Simulation summary

Calculations on Ag3Cu2 (No. 129) with PBEsol yield a bulk modulus of 132 GPa.
Calculations on a neutral Ge-on-Si antisite (next to 2 Ge and 2 Si) in SiGe (R3) (32-atom cell, Ge-rich) with GAM (remark: doubtful: it includes the strain energy of another functional's geometry) yield a defect formation energy of 0.6 eV.
With HSE12, we obtain for a (100)-oriented surface of Nb6WRh (No. 139) (4.6 Å film) (remark: doubtful: it includes the strain energy of another functional's geometry) a surface energy of 2.6 J/m².
Calculations on Sn at the Al position (site 1 of 2) in TiPd4Al3 (No. 166) (1 in 12) with AM05 yield a density of states within about 0.4 eV of the Fermi level of 0.570 states/eV per atom.